First-principles data

| formula | case | method | remark | result |
|---|---|---|---|---|
| amorphous Si36.36O45.45N18.18 | nickel at an interstitial site, mean over sites | HSE06 | this method failed its lab check in oxides; a learned potential made the glass; HSE06 spreads holes too much in silica | (+2/+1) thermodynamic transition level above the valence band edge 0.64 eV; (+2/+1) thermodynamic transition level below the conduction band edge 4.81 eV; (+1/0) thermodynamic transition level above the valence band edge 3.16 eV; (+1/0) thermodynamic transition level below the conduction band edge 2.29 eV |
| amorphous 43.7SnO2–41.4ZnO–14.9Ga2O3 (mol%) | - | r2SCAN+rVV10 | a learned potential made the glass | ε∞ 4.10; ε_static 13.9 |